HSE12 run on ordered WSi0.5Ge0.5 (No. 65) finished: mean density of states in a window of roughly ±0.2 eV centred on E_F = 0.503 states/eV per atom, ⟨v_F⟩ = 8.552 10⁵ m/s